Computed values

According to r2SCAN+rVV10, BiInSeS2 in P21/m has a hole mass (at 7° from [101]) of 0.76 m_e, a hole mass (along b) of 0.91 m_e and a hole mass (at 5° from [10−1]) of 1.3 m_e.
At the r2SCAN+rVV10 level, K2SiP2 in Ibam shows a hole mass (along c) of 0.46 m_e, a hole mass (along b) of 2.2 m_e and a hole mass (along a) of 8.1 m_e.
At the r2SCAN level, SeO2 in P41212 shows a hole mass (in the ab plane) of 3.7 m_e and a hole mass (along c) of 2.8 m_e.
According to r2SCAN+rVV10, C17H8Br2F4O2 in P-1 has a hole mass (along a) of 2.6 m_e.
According to r2SCAN+U+rVV10, Ca3NiCl8 in R-3m has a hole mass (in the ab plane) of 4.2 m_e and a hole mass (along c) of 1.8 m_e.
According to r2SCAN+U, BaCoRuO6 in P312 has a hole mass (in the ab plane) of 1.5 m_e and a hole mass (along c) of 14 m_e.
According to r2SCAN+rVV10, VOF3 in P212121 has a hole mass (along a) of 3.2 m_e, a hole mass (along c) of 7.8 m_e and a hole mass (along b) of 13 m_e.
According to r2SCAN, La2UPuN6 in P21/c has a hole mass (along c) of 2.7 m_e, a hole mass (normal to the bc plane) of 4.4 m_e and a hole mass (along b) of 7.2 m_e.
According to r2SCAN+rVV10, CsPaOS2 in P21/m has a hole mass (at 4° from the normal to the ab plane) of 2.2 m_e, a hole mass (along b) of 2.5 m_e and a hole mass (at 4° from a) of 12 m_e.
According to r2SCAN+U, Cs2RbMo3F12 in R-3m has a hole mass (in the ab plane) of 3.5 m_e.
According to r2SCAN+rVV10, K2ZrS4 in Pbca has a hole mass (along a) of 0.72 m_e, a hole mass (along b) of 20 m_e and a hole mass (along c) of 23 m_e.
At the r2SCAN level, Pd2V2O7 in C2/c shows a hole mass (along b) of 2.5 m_e, a hole mass (at 8° from c) of 2.8 m_e and a hole mass (at 8° from the normal to the bc plane) of 16 m_e.
According to r2SCAN, SrPbCr2O8 in P-3m1 has a hole mass (in the ab plane) of 2.0 m_e and a hole mass (along c) of 6.1 m_e.
According to r2SCAN+rVV10, Cs2MnNp2Se6 in C2/m has a hole mass (at 14° from the normal to the bc plane) of 15 m_e, a hole mass (along b) of 16 m_e and a hole mass (at 14° from c) of 32 m_e.
At the r2SCAN level, RbNa3SnO4 in I41/a shows a hole mass (along c) of 47 m_e.
According to r2SCAN, CuPS3 in C2/m has a hole mass (at 4° from the normal to the bc plane) of 1.4 m_e, a hole mass (at 4° from c) of 2.0 m_e and a hole mass (along b) of 4.2 m_e.
At the r2SCAN+rVV10 level, KICl4 in I4/mcm shows a hole mass (in the ab plane) of 33 m_e and a hole mass (along c) of 19 m_e.
According to r2SCAN, CaAgPO4 in Cmcm has a hole mass (along c) of 0.80 m_e, a hole mass (along b) of 2.5 m_e and a hole mass (along a) of 6.1 m_e.
At the r2SCAN+rVV10 level, CsNaNp2Cl8 in C2/m shows a hole mass (along a) of 3.9 m_e and a hole mass (along b) of 9.6 m_e.
According to r2SCAN+rVV10, K4SI2 in I4/mmm has a hole mass (in the ab plane) of 1.1 m_e.
At the r2SCAN level, NiAs-type MnSe shows a hole mass (in the ab plane) of 0.32 m_e and a hole mass (along c) of 0.65 m_e.
According to r2SCAN, KBePO4 in Pna21 has a hole mass (along a) of 2.2 m_e, a hole mass (along b) of 3.6 m_e and a hole mass (along c) of 13 m_e.
According to r2SCAN, Sr2PtRhO6 in C2/m has a hole mass (at 3° from the normal to the bc plane) of 0.92 m_e, a hole mass (along b) of 2.7 m_e and a hole mass (at 3° from c) of 6.4 m_e.
According to r2SCAN+U, NaZr2TiF11 in C2/m has a hole mass (along b) of 6.6 m_e and a hole mass (at 2° from a) of 16 m_e.
According to r2SCAN+rVV10, C18H20N2O6S2 in C2 has a hole mass (at 8° from c) of 14 m_e.
According to r2SCAN+rVV10, RbK2NpS4 in P2/m has a hole mass (along b) of 1.3 m_e.
According to r2SCAN, Ca2CeThN4 in P2/m has a hole mass (at 3° from c) of 0.93 m_e, a hole mass (along b) of 1.4 m_e and a hole mass (at 3° from the normal to the bc plane) of 4.8 m_e.
At the r2SCAN+U level, CoGaAlO4 in P4122 shows a hole mass (in the ab plane) of 11 m_e and a hole mass (along c) of 18 m_e.
At the r2SCAN+U+rVV10 level, K2MnBr2Cl2 in Immm shows a hole mass (along b) of 0.79 m_e and a hole mass (along a) of 1.5 m_e.
At the r2SCAN+rVV10 level, RbOsCl6 in R-3m shows a hole mass (in the ab plane) of 6.3 m_e and a hole mass (along c) of 21 m_e.
At the r2SCAN+U level, Mn(VO)2(PO4)2·4H2O in I4/m shows a hole mass (in the ab plane) of 33 m_e.
At the r2SCAN level, Na3Cm2(BO3)3 in Amm2 shows a hole mass (along a) of 1.4 m_e, a hole mass (along c) of 15 m_e and a hole mass (along b) of 23 m_e.